Simulation summary

B2GP-PLYP-D3(BJ)//ωB97X-D3(BJ) predicts that gaseous RhF2(NH2) (name: amidodifluororhodium) (remark: a ground state's spin is unsure) has an electronic energy of the singlet state with respect to the triplet state of -0.12 eV.
PBE0-D3(BJ)//ωB97X-D3(BJ) gives gaseous Ir(EtCp)(CO) (name: carbonyl(ethylcyclopentadienyl)iridium) (remark: the singlet is spin-contaminated, so the true gap may differ much; a ground state's spin is unsure) an electronic energy of the singlet state with respect to the triplet state of 0.06 eV.
ωB97M-V//ωB97X-D3(BJ) gives gaseous MoMe(CO)2⁻ (triplet, anion of: dicarbonyl(methyl)molybdenum) (remark: a ground state's spin is unsure) an electronic energy of the singlet state with respect to the triplet state of 0.10 eV.
r²SCAN-D4//ωB97X-D3(BJ) gives gaseous Ru(EtCp)(CO)⁻ (triplet, anion of: carbonyl(ethylcyclopentadienyl)ruthenium) (remark: the singlet is spin-contaminated, so the true gap is probably about twice this) an electronic energy of the singlet state with respect to the triplet state of 0.15 eV.